First-principles data

crystal  symmetry  system  theory  remark  result
BaNi2Cd  R-3m  -  r2SCAN  without LO-TO splitting  maximum zone-center phonon frequency (no LO-TO splitting) 224 cm⁻¹
La4Ag3Zn  P4/mmm  at 8 GPa  AM05  -  computed E_gap 0.00 eV
Y2In2AlN5  R-3m  -  evGW0@r²SCAN  -  computed smallest direct gap 2.471 eV
AuPt  P-6m2  -  HSE12s  -  min. optical phonon freq. at Γ (imag. as negative) 100.3 cm⁻¹